With transition-state theory on optB88-vdW//r2SCAN+rVV10, we obtain for the reaction Si(OH)(OtBu)3 → Si(OtBu)3* + OH* (Si(OH)(OtBu)3 = tris(tert-butoxy)(hydroxy)silane) at a full inhibitor layer of aniline (bound by aniline → C6H6N* + ½ H2; 2.6 per nm²) on clean (110) facet of Mo (at a gas pressure of 10 Pa, in a 1.54 nm² simulation cell) (remark: not checked against measurements; an unconfirmed saddle; the inhibitors move aside, over an unknown barrier; with estimated vibrations) a log10 of the rate constant of the reaction from the adsorbed state in s⁻¹ (250 °C) of -19.1.
Calculations on the reaction Mo(CO)6 → Mo(CO)5* + CO* at a full inhibitor layer of 1-hexyne (bound by BuCCH → C6H9* + ½ H2; 5.6 per nm²), less one molecule per cell, on bare (100) face of TiN (cell footprint 1.78 nm²) with rev-vdW-DF2//r2SCAN+rVV10 (remark: not checked against measurements; from a constrained structure, not a true saddle) yield a transition-state energy (relative to the separated reactants) of 1.07 eV, an activation barrier (from the adsorbed state) of 1.58 eV and a shift of the transition-state energy by the inhibitor (inhibited less uninhibited surface, each at its best site) of 1.64 eV.
With transition-state theory on ωB97M-V//r2SCAN+rVV10, we obtain for the reaction [C2H4S2]H* + Hf(NMe2)4 → [C2H4S2]Hf(NMe2)3* + HNMe2 (Hf(NMe2)4 = tetrakis(dimethylamido)hafnium) at a full inhibitor layer of 1,2-ethanedithiol (bound by ethanedithiol + NH2* → C2H5S2* + NH3; 3.4 per nm²) on a-Si₃N₄ surface bearing 4.3 NH₂ groups and 4.3 NH groups per nm² (at a gas pressure of 10 Pa, in a 1.16 nm² simulation cell) (remark: not checked against measurements; its edge-sharing tetrahedra may be unusually reactive; one patch of a glass that a learned potential made; the reference layer relaxed to a lower form; the slab has a lower form; the top may be a constrained point on the way into the layer; with estimated vibrations) a Arrhenius activation energy of the reaction from the adsorbed state (250 °C) of 0.30 eV, a log10 of the rate constant of the reaction from the adsorbed state in s⁻¹ (250 °C) of 10.2, a log10 of the reverse rate constant in s⁻¹ (250 °C) of 3.8 and a log10 of the reaction probability per collision (250 °C) of -1.2.
Calculations on the reaction Ru(C6H6)(chd) → C12H13Ru* + H* (by C-H scission; Ru(C6H6)(chd) = (benzene)(1,3-cyclohexadiene)ruthenium) on clean TiSi₂(001) with the C54 structure (cell footprint 1.57 nm²) with rev-vdW-DF2//r2SCAN+rVV10 (remark: not checked against measurements; the slab has a lower form) yield a reaction energy (from the separated reactants to the adsorbed products, with the surface annealed) of -2.77 eV.
Calculations on the reaction Mo(CO)6 → MoC6O6* (in which the surface's O-H bond parts) on OH-covered m-HfO₂(1̄11) (terminal hydroxyls: 2.3 nm⁻², bridging hydroxyls: 2.3 nm⁻²) (cell footprint 1.31 nm²) with r2SCAN+rVV10 yield a length of the new C-O bond in the product of 1.32 Å.
With transition-state theory on r2SCAN+rVV10, we obtain for the reaction N-H* + MoF6 → N-MoF5* + HF on θ-TaN(0001), with a full layer of NH in the places of the next N (0.89 nm² cell, gas at 10 Pa) (remark: this method missed its lab check on sticking probabilities; includes a rearrangement of the surface; its electronic state is in doubt) a Arrhenius activation energy of the reaction from the adsorbed state (250 °C) of 1.50 eV, a log10 of the prefactor of the reaction from the adsorbed state in s⁻¹ (250 °C) of 11.5 and a log10 of the rate constant of the reaction from the adsorbed state in s⁻¹ (250 °C) of -3.0.
Calculations on the reaction Si(OH)(OtBu)3 → C12H27O4Si* + H* (by C-H scission; Si(OH)(OtBu)3 = tris(tert-butoxy)(hydroxy)silane) on clean (111) facet of Cu (at a gas pressure of 10 Pa, in a 1.48 nm² simulation cell) with transition-state theory on rev-vdW-DF2//r2SCAN+rVV10 (remark: this method missed its lab check on sticking probabilities; with estimated vibrations) yield a log10 of the rate constant of the reaction from the adsorbed state in s⁻¹ (250 °C) of -0.4.
With r2SCAN+rVV10, we obtain for the reaction C5H13O2Si* + H2 → C5H14O2Si + H* at a full inhibitor layer of trimethoxy(propyl)silane (bound by Si(nPr)(OMe)3 + H* → SiC5H13O2* + CH4O; 2.0 per nm²) on amorphous WO₃ with 4.1 OH/nm² (model of the native oxide on W) (cell footprint 1.46 nm²) (remark: one patch of a glass that a learned potential made) a length of the new H-O bond in the product of 0.98 Å.